DFT results

## tetragonal AlAuS2 (I-42d)
HSE06 results
calculated min. direct gap: 1.910 eV

## orthorhombic Bi3O4Se2Y (Amm2), biaxial ε∥ = +0.5%, (001) plane
HSE06 results
calculated min. direct gap: 2.564 eV